formula; space group; experimental value; theory; incompressibility [GPa]
3C-aluminum nitride; -; AlN (wurtzite, P63mc): bulk modulus = 210.1 GPa (Brillouin scattering); r²SCAN; 212
Ru2AlGe; P4/mmm; -; r²SCAN; 234
monoclinic SnSiO4; No. 7; -; MACE-MPA-0 (machine-learned potential); 21
triclinic Ni4P2SbAsS4; No. 1; -; SevenNet-l3i5 (machine-learned potential); 107